First-principles data

Q: What does HISS give for Cu3Al2Mo [C2] (remark: doubtful: the cell and its end members may not have kept one structure)?
A: The mixing energy relative to MoAl5 and MoCu5 in the R32 structure is 11.24 meV atom⁻¹.